Formula & Space group & System & Theory & Atomic volume [Å³/atom] \\
\hline
monoclinic Sn6Ni3CoY & Cm & -3% equibiaxial strain in (001) & PBEsol & 18.6 \\